First-principles data

With PBEsol+D3(BJ), we obtain for orthorhombic AlGaP$_2$ in Pmn2$_1$ a V/N of 21.1 A^3/atom.